Calculated properties

## trigonal CaRhSbO₆ (P3̄1c)
r²SCAN results
avg. Bader charge (Ca): 1.67 e
avg. Bader charge (Rh): 1.83 e
avg. Bader charge (Sb): 3.01 e
avg. Bader charge (O): -1.09 e

## tetragonal CaPt₂GaAl (I4̄m2)
r²SCAN results
L*: 87
a*: -6
color parameter b*: 20
CIELAB chroma C*: 20

## triclinic C₉H₈O₄ (P1̄)
r2SCAN+rVV10 results
energy above hull (E_hull): 311 meV/atom
cohesive energy: 5.04 eV/atom
density: 1.51 g/cc

## tetragonal Sr₂Zn₄AlGe₃ (P4̄m2)
r²SCAN results
electronic density of states at the Fermi level N(EF): 0.22 per eV per atom

## monoclinic NaAlSe₂ (C2/c)
r²SCAN results
Al 3p orbital occupancy per atom: 1.7
Se 4p orbital occupancy per atom: 4.8
barycentre of the filled part of the Se 4p band referenced to the valence band edge Ev: -1.88 eV

## La8RuAl2 (C2/m)
r²SCAN results
interband contribution to ε2 at 3 eV: 13
interband contribution to ε2 at 5 eV: 5.8

## monoclinic Sr₂ZnGa (P2₁/m)
r²SCAN results
elastic stiffness constant C11: 44.0 GPa
elastic stiffness constant C12: 14.2 GPa
elastic stiffness constant C13: 22.0 GPa
elastic stiffness constant C22: 70.2 GPa
elastic stiffness constant C23: 22.8 GPa
elastic stiffness constant C33: 39.0 GPa

## cubic Zr₃NbO (Pm3̄m)
r²SCAN results
E_form: -1.1 eV/atom

## vacancy-ordered double perovskite Rb₂TiI₆
r2SCAN+rVV10 results
mean atoms-in-molecules (AIM) basin volume for Rb: 30.7 Å3
mean atoms-in-molecules (AIM) basin volume for Ti: 10.4 Å3
mean atoms-in-molecules (AIM) basin volume for I: 47.8 Å3

## monoclinic Mg₄Pt₂Ag₃ (C2/m)
r²SCAN results
ρλ product along the least favorable axis: 11.9 ×10⁻¹⁶ Ω m²

## monoclinic MgZr₂Pd₂Zn₂ (C2/m)
r²SCAN results
free-carrier plasma frequency: 3.51 eV
RMS Fermi velocity: 3.75 ×10⁵ m/s
resistivity–mean free path product (ρλ): 17.1 ×10⁻¹⁶ Ω m²
ωp,min: 3.14 eV
highest plasma frequency ωp in any direction: 3.69 eV
ρλ along the most favorable axis: 15.8 ×10⁻¹⁶ Ω m²

## Cs2(N3)Br (P4/mbm)
HSE results
calculated band gap: 5.3 eV